Calculated properties

Formula; System; Method; Remark; log10(K_eq) at T = 25 °C
substitution of C2H5NO2 for H2O in aqueous [TiO(C2H5NO2)(H2O)4]²⁺ to form [TiO(C2H5NO2)2(H2O)3]²⁺; ligand, in any protonation state: glycinate; ωB97M-V/C-PCM//B3LYP-D4 with no outer waters; not checked against measurements, and ωB97M-V/SMD's mean absolute error on binding constants is 9.3 log units; 11.9
substitution equilibrium [TiO(C2H3O2)(OH)3(H2O)]²⁻ + C2H4O2 ⇄ [TiO(C2H3O2)2(OH)2]²⁻ + 2 H2O in aqueous medium; ligand, in any protonation state: acetate; ωB97M-V/SMD//B3LYP-D4 with 12 explicit outer waters plus a DLPNO-CCSD(T) correction found without them; not checked against measurements, and ωB97M-V/SMD's mean absolute error on binding constants is 2.5 log units; 5.5
ligand-exchange equilibrium [TiO(H2O)5]²⁺ + C6H6O3 ⇌ [Ti(C6H5O3)(OH)(H2O)3]²⁺ + 2 H2O in water; ligand, in any protonation state: maltolate; DLPNO-CCSD(T)/CBS//B3LYP-D4 plus ωB97M-V/SMD solvation with no outer waters; not checked against measurements, and ωB97M-V/SMD's mean absolute error on binding constants is 9.3 log units; -4.2
complexation of aqueous [Hf(OH)4(H2O)2] by C5H9NO2 to form [Hf(C5H9NO2)(OH)4(H2O)] with loss of H2O; ligand, in any protonation state: L-prolinate; r²SCAN-D4/SMD//B3LYP-D4 with 12 explicit outer waters; not checked against measurements, and ωB97M-V/SMD's mean absolute error on binding constants is 2.5 log units; 1.4